## MoZrN2 (#187)
PBE results
formation energy: -0.9 eV per atom

## TlLuPI, 2D slab
rVV10 results
remark: doubtful: it includes the strain energy of another functional's geometry
formation energy: -1.0 eV per atom

## MoWN2 (P-3m1), 1 + 1 superlattice
PET-OMat-S (machine-learned potential) results
formation energy: -0.4 eV per atom

## ordered NiGe0.5Si0.5 (#11)
SCAN results
remark: doubtful: it includes the strain energy of another functional's geometry
formation energy: -0.4 eV per atom

## Sc2YLaO6 (#164), superlattice, 1/1 stacking
PBE results
formation energy: -3.5 eV per atom

## Sn8AuPd (#21)
MACE-MPA-0 (machine-learned potential) results
formation energy: -0.2 eV per atom

## V2TaTiC4 (P2/c), 2 + 2 superlattice
SevenNet-l3i5 (machine-learned potential) results
formation energy: -0.6 eV per atom

## Al2CuNi (#123)
PW91 results
remark: doubtful: it includes the strain energy of another functional's geometry
formation energy: -0.4 eV per atom